Computed values

Q: What does HSE06 give for the (110) surface plane of gold oxide AuO [P21/c] (14.0 Å film)?
A: The calculated band-gap energy is 0.49 eV.

Task: estimate the r²SCAN+D3(BJ)-ATM+SOC result for the (110) surface plane of half-Heusler GaLiSi (10.3 Å film) (remark: doubtful).
Answer: vacuum work function 4.16 eV

Task: estimate the r²SCAN-L result for neutral indium on the gallium site (In_Ga) (site 1 of 2) in indium gallium aluminum nitride InGa3Al2N6 [P2] (24-atom cell, from the pure elements) (remark: doubtful: it includes the strain energy of another functional's geometry).
Answer: formation energy E_f 1.53 eV

Task: estimate the r²SCAN+rVV10 result for the (100) surface of KMoPO5Cl [P4/nmm] (6.4 Å film).
Answer: IP 5.22 eV

Q: What does PBEsol give for neutral palladium on the germanium site (Pd_Ge) (4-fold site) in lanthanum palladium indium germanide La2Pd4InGe3 [P-4m2] (30-atom cell, from the pure elements)?
A: The formation energy E_f is 0.41 eV.

Q: What does PBEsol give for the (110) surface of Nb3Rh [Fm-3m] (6.8 Å film)?
A: The vacuum work function is 4.59 eV.

Task: estimate the HSE06 result for the rubidium lithium fluoride RbLi2F3 [Immm].
Answer: formation enthalpy -2.93 eV/atom

Q: What does r2SCAN give for Mn12Co4Al15Ge [I4mm]?
A: The near-Fermi-level density of states (DOS, window half-width ≈ 0.4 eV) is 0.463 states/eV per atom, the spin polarization near EF is -27.96 % and the maximum site-projected spin moment is 2.887 μ_B.

Q: What does PBEsol give for the (100) surface plane of intermetallic BaMgAu [P4/nmm] (13.4 Å film)?
A: The vacuum work function is 2.87 eV.

Task: estimate the HSEsol result for the (110) surface plane of intermetallic NbPd2 [I4/mmm] (9.4 Å film).
Answer: vacuum work function 4.82 eV

Task: estimate the PBEsol result for Mn3FePt2Al6 [I4mm].
Answer: net spin moment 0.39 Bohr magnetons per atom

Task: estimate the r2SCAN result for Zr substituting for Ti in TiCuSn4 [P4/mcc] (1 in 4).
Answer: lattice parameter a 6.879 Å, lattice parameter c 5.441 Å, average of the 10 shortest interatomic distances from the doping site 2.970 Å and relative variation of the volume per atom 1.796 %

Task: estimate the r²SCAN+SOC result for the (010) surface plane of palladium telluride Pd3Te2 [Ibam] (21.9 Å film).
Answer: vacuum work function 4.69 eV

Q: What does HSE06 give for a silver atom occupying a palladium lattice site (Ag_Pd) in pyrite-type PdN2 (1 in 8) (remark: doubtful: the k-points may have missed a band edge, or a crossing of bands)?
A: The calculated largest spacing between adjacent energy levels near the Fermi level is 0.435 eV.

Task: estimate the PBEsol result for a nickel atom occupying a rhodium lattice site (Ni_Rh) (14-fold site) in intermetallic Mg5Rh4Bi [P4/mmm] (1 in 16).
Answer: energy of substitution 0.43 eV

Task: estimate the r2SCAN result for NiSiO3 [C2/c].
Answer: maximum site-projected spin moment 1.718 μ_B

Q: What does r2SCAN give for the hafnium copper germanide HfCuGe2 [P4/nmm]?
A: The near-Fermi-level density of states (DOS, window half-width ≈ 0.4 eV) is 0.348 states/eV per atom.

Q: What does r2SCAN give for the (100) surface plane of NbGeAs [P4/nmm] (7.1 Å film)?
A: The calculated band-gap energy is 0.00 eV.

Q: What does HSE06 give for intermetallic BaFeCuGa5 [C2/m] (remark: doubtful)?
A: The volume per atom is 19.5 Å³ per atom.

Q: What does MACE-MPA-0 (machine-learned potential) give for the (101) surface plane of intermetallic Ca4AuZn [P4/mmm] (10.5 Å film)?
A: The E_surf is 0.62 J/m^2.

Q: What does MACE-MPA-0 (machine-learned potential) give for ordered Hf0.5Ti0.25Zr0.25O2 [I-4]?
A: The formation enthalpy is -3.51 eV/atom.

Q: What does r2SCAN give for intermetallic Ti2AgAl5 [P4/mmm]?
A: The near-Fermi-level density of states (DOS, window half-width ≈ 0.4 eV) is 0.408 states/eV per atom.

Task: estimate the mBEEF result for a 2D slab of tantalum sulfide TaS5 [P21/m] (1 layer) (remark: doubtful).
Answer: vacuum work function 5.18 eV

Task: estimate the vdW-DF3-opt2 result for 2H-TaSe2 [P63/mmc].
Answer: near-Fermi-level density of states (DOS, window half-width ≈ 0.4 eV) 0.666 states/eV per atom

Q: What does PBEsol give for a gallium atom occupying an aluminum lattice site (Ga_Al) in intermetallic MnAl [P4/mmm] (25% Ga)?
A: The lattice parameter a is 2.710 Å, the lattice parameter c is 3.470 Å, the average of the 12 shortest interatomic distances from the doping site is 2.627 Å and the relative variation of the volume per atom is -0.060 %.

Q: What does HSE06 give for neutral tin on the sulfur site (Sn_S) in Sn2CuSeS3 [R-3m] (28-atom cell)?
A: The near-Fermi-level density of states (DOS, window half-width ≈ 0.4 eV) is 0.203 states/eV per atom.

Task: estimate the r2SCAN result for a bromine atom occupying an iron lattice site (Br_Fe) (site 1 of 2) in orthorhombic FeSi2 (6.25% Br).
Answer: total spin moment per cell 1 μ_B and maximum site-projected spin moment 0.643 μ_B

Q: What does r2SCAN give for the (11-20) surface of YSc2N [R-3m] (8.1 Å film)?
A: The avg. NN distance rNN is 2.430 Å, the separation of the film's two opposite outermost atomic planes is 7.052 Å and the minimum interatomic distance is 2.026 Å.

Task: estimate the r2SCAN result for the neutral scandium vacancy (V_Sc) in barium scandium lead oxide Ba2ScPbO6 [Fm-3m] (40-atom cell, from the pure elements).
Answer: formation energy E_f 15.03 eV

Task: estimate the N12-SX result for a film with its surfaces parallel to the (11-20) planes of TlScGeCl6 (about 10 Å thick (on the ordered crystal's own axes), with F for the outermost Cl).
Answer: calculated minimum direct band gap 4.244 eV

Q: What does HSE06 give for Cd5PbS3Te3 [Cm]?
A: The calculated largest spacing between adjacent energy levels near the Fermi level is 1.707 eV and the calculated occupied-unoccupied gap is 1.707 eV.

Task: estimate the HSE06 result for a manganese atom occupying a germanium lattice site (Mn_Ge) in beta-Ge3N4 (1 in 18).
Answer: energy of substitution 1.81 eV